According to r2SCAN, Ag3InGeO5 in Pna21 has a net magnetic moment of 0.00 μB per atom.